Calculated properties

Q: What does HSE06 give for Ag₃Al₃Ba₂SrY₃ [Imm2, orthorhombic]?
A: The volume is 28.5 Å³/atom.

Task: estimate the OFR2 result for Pt₂Si₂U [P4/nmm, tetragonal].
Answer: magnetic moment 0.43 μB/atom

Q: What does r2SCAN give for C₃NbTi₂W [Cm, monoclinic] (+2.4% (001) biaxial strain, out-of-plane dimension fixed) (remark: doubtful: the average over energy may be far from the value at the Fermi level itself, and can even change the other way)?
A: The density of states within about 0.2 eV of the Fermi level is 0.402 states/eV per atom.

Q: What does SCAN give for LiAlSe₂ (lithium aluminum selenide) [Aem2, orthorhombic]?
A: The median energy of the optical transitions is 6.608 eV and the energy relative to the I-42d order is 52.69 meV/atom.

Q: What does PBEsol give for Cd₄MgSTe₄ [Cm, monoclinic]?
A: The computed band gap is 0.79 eV.

Q: What does HSE06+D3 give for thiourea (CH₄N₂S) phase VI [Pnma, orthorhombic] (pressure: 1.5 GPa)?
A: The volume is 9.7 Å³/atom.

Q: What does r2SCANh give for HINa₂ [P4/mmm, tetragonal]?
A: The onset of strong absorption (10 per μm) is 4.514 eV, the reflectance at 589 nm is 7.913 %, the refractive index at 589 nm is 1.783, the extinction coefficient at 589 nm is 0.000, the refractive index at 193 nm is 1.702 and the extinction coefficient at 193 nm is 0.551.

Q: What does LDA give for As₂Ga₄NP [P4̄m2, tetragonal]?
A: The volume is 18.6 Å³/atom.

Task: estimate the vdW-DF2 result for MnFe3Al2 [Cmmm].
Answer: magnetic moment 0.25 μB/atom

Task: estimate the r2SCAN result for SrScO3 [Pm-3m].
Answer: volume 13.8 Å³/atom

Task: estimate the MACE-MPA-0 (machine-learned potential) result for Ge₂IrNi₃Si₂ [Pm, monoclinic].
Answer: formation energy -0.43 eV/atom

Task: estimate the PBEsol result for CsHgScF6 [P312] (on the lattice of CsHgGaF6).
Answer: electron effective mass 0.88 m_e

Task: estimate the r2SCAN+rVV10 result for Fe₁₁Ir₄Mn [Pm3̄m, cubic] (+1.6% (001) biaxial strain).
Answer: density of states within about 0.4 eV of the Fermi level 0.581 states/eV per atom, spin polarisation near the Fermi level -40.22 % and largest spin moment on one atom 3.568 μB

Task: estimate the GW (G₀W₀@HSE06) result for RbPbBi [P63mc] (+2% biaxial strain in the (11-20) plane).
Answer: computed smallest direct gap 0.623 eV

Task: estimate the r2SCAN+SOC result for Sc5P4S [I4/mmm] (remark: doubtful: it includes the strain energy of another functional's geometry).
Answer: formation energy -1.84 eV/atom

Task: estimate the PBEsol result for Ba₄ISbTe₂ [Fmmm, orthorhombic] (remark: doubtful: it relaxed to a cell whose proportions differ from the given one's by over 8%).
Answer: volume 42.3 Å³/atom